| Crystal | Space group | Case | Theory | Remark | Result |
|---|---|---|---|---|---|
| orthorhombic HfO2 | Pca21, orthorhombic | Al substituting for Hf adjacent to Ta substituting for Hf, charge -1, spin 1/2, about C1 symmetry, nucleus: O with 1 Ta at 2.11 Å and 3 Hf at 2.12 to 2.26 Å, 2.11 Å from the atom with the most spin | HSE06 hybrid DFT | the electron may be partly the host's own; the sign means little, as η is near 1 | quadrupolar coupling constant χ of oxygen-17 -0.98 MHz; asymmetry of the EFG tensor 0.95 |
| sapphire (Al2O3) | - | Ca substituting for Al adjacent to the Cu interstitial, charge +2, spin 1, about C1 symmetry, nucleus: O with 1 Cu at 1.92 Å and 4 Al at 1.95 to 2.11 Å, 1.92 Å from the atom with the most spin | r2SCAN on HSE06 geometries | - | quadrupolar coupling constant χ of oxygen-17 -3.58 MHz; Voronoi spin population of the atom 0.165 electrons |
| monoclinic ZrO2 | P21/c | Si on Zr's site next to Ta on Zr's site, charge 0, spin 1/2, about C1 symmetry, nucleus: O with 3 Zr at 2.08 to 2.14 Å, 2.79 Å from the atom with the most spin | r2SCAN on HSE06 geometries | this charge is never the stable one | quadrupolar coupling constant χ of oxygen-17 0.86 MHz; Voronoi spin population of the atom 0.050 electrons |
| ZnO | - | S substituting for O, charge +1, spin 1/2, about C1 symmetry, nucleus: O with 4 Zn at 1.96 to 1.98 Å, 3.24 Å from the atom with the most spin | HSE06 hybrid DFT | this charge is never the stable one; not fully relaxed; probably depends on the cell's size; sensitive to the k-mesh | quadrupolar coupling constant χ of oxygen-17 -1.03 MHz; asymmetry of the EFG tensor 0.58; Voronoi spin population of the atom 0.031 electrons; local s-channel spin population (PAW-sphere projection) 0.001 electrons; p-orbital spin population in the atom's PAW sphere 0.029 electrons |
| alpha-quartz SiO2 | - | F substituting for O adjacent to S substituting for O, charge 0, spin 1/2, about C1 symmetry, nucleus: O with 2 Si at 1.61 to 1.62 Å, 1.62 Å from the atom with the most spin | r2SCAN on HSE06 geometries | this charge is never the stable one | quadrupolar coupling constant χ of oxygen-17 -5.12 MHz; Voronoi spin population of the atom 0.068 electrons |
| HfZrO4 | Pc, monoclinic | Sc substituting for Hf adjacent to a vacant O site, polar orthorhombic phase, Hf and Zr in alternate (001) planes, charge +2, spin 1/2, on the O site with 2 Hf and 1 Zr at a mean 2.11 Å, about C1 symmetry, nucleus: O with 1 Hf at 2.06 Å, 1 Sc at 2.10 Å and 1 Zr at 2.20 Å, 2.72 Å from the atom with the most spin | PBEsol on HSE06 geometries | the sign means little, as η is near 1 | quadrupolar coupling constant χ of oxygen-17 0.79 MHz |
| monoclinic Ga2O3 | - | Sr substituting for Ga, charge +1, spin 1, on the Ga site with 6 O at a mean 2.00 Å, about Cs symmetry, nucleus: O with 3 Ga at 1.87 to 2.08 Å, 2.36 Å from the atom with the most spin, mean of 2 alike | HSE06 hybrid DFT | a lower, rearranged state exists; the sign means little, as η is near 1 | quadrupolar coupling constant χ of oxygen-17 3.33 MHz; asymmetry of the EFG tensor 0.94 |
| MgO | - | B substituting for Mg adjacent to B substituting for Mg, charge -1, spin 1/2, about C2v symmetry, nucleus: O with 1 B at 1.44 Å and 4 Mg at 1.97 to 2.23 Å, 1.44 Å from the atom with the most spin, mean of 2 alike | r2SCAN on HSE06 geometries | - | quadrupolar coupling constant χ of oxygen-17 -4.39 MHz; Voronoi spin population of the atom 0.036 electrons |
| tetragonal SrTiO3 | I4/mcm | Co on Ti's site, charge 0, spin 1/2, about C1 symmetry, nucleus: O with 1 Ti at 1.93 Å, 1 Co at 1.94 Å and 4 Sr at 2.66 to 2.78 Å, 1.94 Å from the atom with the most spin | r2SCAN on HSE06 geometries | some of the distortion may be the host's own | quadrupolar coupling constant χ of oxygen-17 -4.86 MHz; Voronoi spin population of the atom 0.021 electrons |